First-principles data

HSE06 run on Zr4IrCu (space group Cmmm) (remark: without LO-TO splitting) finished: highest optical phonon frequency at Γ = 236 1/cm
r2SCAN run on Rb₃TlCl₄ (space group I4/mmm) (remark: without LO-TO splitting) finished: highest optical phonon frequency at Γ = 131 1/cm
PBEsol run on iridarsenite (iridium diarsenide) (remark: without LO-TO splitting) finished: highest optical phonon frequency at Γ = 319 1/cm
PBEsol run on LaLu₅WO₁₂ (space group P1) (remark: without LO-TO splitting) finished: highest optical phonon frequency at Γ = 782 1/cm
PET-OMat-S (machine-learned potential) run on MgBeZn4Se6 (space group P3m1) (remark: without LO-TO splitting) finished: highest optical phonon frequency at Γ = 515 1/cm
r2SCAN run on MnPd5 (space group Cmmm) (remark: without LO-TO splitting) finished: highest optical phonon frequency at Γ = 214 1/cm
PBEsol run on cadmium diarsenide (space group I4₁22), biaxially strained by -3% in the (110) plane (remark: without LO-TO splitting) finished: highest optical phonon frequency at Γ = 261 1/cm
optB86b-vdW run on half-Heusler ScRhTe, biaxially strained by +2.25% in the (001) plane (remark: without LO-TO splitting) finished: highest optical phonon frequency at Γ = 232 1/cm
rev-vdW-DF2 run on Pb₆S₅Te (space group C2/m) (remark: without LO-TO splitting) finished: highest optical phonon frequency at Γ = 202 1/cm
PBEsol run on Sb₃Se₂ (space group R-3m), (0001) in-plane biaxial strain of -3.6%, no out-of-plane cell relaxation (remark: without LO-TO splitting) finished: highest optical phonon frequency at Γ = 186 1/cm
optB88-vdW run on Sc₃GeSe₂ (space group Immm) (remark: without LO-TO splitting) finished: highest optical phonon frequency at Γ = 249 1/cm
PBEsol run on TiNi₃Al₂ (space group P4/mmm) (remark: without LO-TO splitting) finished: highest optical phonon frequency at Γ = 338 1/cm
PBEsol run on Ti2NbAlC2 (space group P63mc) (remark: without LO-TO splitting) finished: highest optical phonon frequency at Γ = 670 1/cm
r2SCAN run on YInGe₂O₇ (space group C2), (001) in-plane biaxial strain of +2%, no out-of-plane cell relaxation (remark: without LO-TO splitting) finished: highest optical phonon frequency at Γ = 892 1/cm
PBEsol run on Ca₃AsBr₃ (space group Pm-3m) (remark: without LO-TO splitting) finished: highest optical phonon frequency at Γ = 199 1/cm
r2SCAN run on YNi2Si2 (space group I4/mmm), +1% biaxial strain in the (110) plane (remark: without LO-TO splitting) finished: highest optical phonon frequency at Γ = 369 1/cm
HSE06 run on beta-diplatinum silicide (remark: without LO-TO splitting) finished: highest optical phonon frequency at Γ = 390 1/cm
PBEsol run on Ba₂Lu₂O₅ (space group P4/mmm), (001) in-plane biaxial strain of +3%, no out-of-plane cell relaxation (remark: without LO-TO splitting) finished: highest optical phonon frequency at Γ = 713 1/cm
PET-OMAD-S (machine-learned potential) run on ZrAgGa₂ (space group P4/mmm), at 6 GPa (remark: without LO-TO splitting) finished: highest optical phonon frequency at Γ = 238 1/cm
PBEsol run on Al3PAsSb (space group Cm) (remark: without LO-TO splitting) finished: highest optical phonon frequency at Γ = 413 1/cm
PBEsol run on Mg₂AsP₃ (space group C2) (remark: without LO-TO splitting) finished: highest optical phonon frequency at Γ = 426 1/cm
LDA run on TiAuAl (space group F-43m) (remark: without LO-TO splitting) finished: highest optical phonon frequency at Γ = 286 1/cm
MACE-MPA-0 (machine-learned potential) run on TaVCu6Zn4 (space group I4/mmm), at 5 GPa (remark: without LO-TO splitting) finished: highest optical phonon frequency at Γ = 226 1/cm
PBEsol run on BaCaAu2Bi2 (space group P-3m1), on the lattice of BaCaAu2Sb2 (remark: without LO-TO splitting) finished: highest optical phonon frequency at Γ = 191 1/cm
EAM (force field) run on Zr₂Al (space group I4/mcm), +4.5% axial strain in the [100] direction (remark: without LO-TO splitting) finished: highest optical phonon frequency at Γ = 351 1/cm
PET-OMat-S+D3(BJ) (machine-learned potential) run on Sn₂Cd₂ZnTe₅ (space group R3m) (remark: without LO-TO splitting) finished: highest optical phonon frequency at Γ = 163 1/cm
vdW-DF-cx run on SrO4I2 (space group Ccce) (remark: doubtful: it relaxed to a cell whose proportions differ from the given one's by over 8%; without LO-TO splitting) finished: highest optical phonon frequency at Γ = 642 1/cm
PBEsol run on WTiC2 (space group P-6) (remark: without LO-TO splitting) finished: highest optical phonon frequency at Γ = 846 1/cm
HSE06 run on InGa₃AlAs₂Sb₃ (space group Cm), at 6 GPa (remark: without LO-TO splitting) finished: highest optical phonon frequency at Γ = 365 1/cm
SevenNet-l3i5 (machine-learned potential) run on Sc2Pd3Pt (space group R-3m), on the lattice of Sc2Co3Pt (remark: without LO-TO splitting) finished: highest optical phonon frequency at Γ = 483 1/cm
MACE-MPA-0 (machine-learned potential) run on Hg₇Se₄Te₃ (space group R3m) (remark: without LO-TO splitting) finished: highest optical phonon frequency at Γ = 112 1/cm
MACE-MPA-0 (machine-learned potential) run on LaNiSi (space group I4₁md) (remark: without LO-TO splitting) finished: highest optical phonon frequency at Γ = 269 1/cm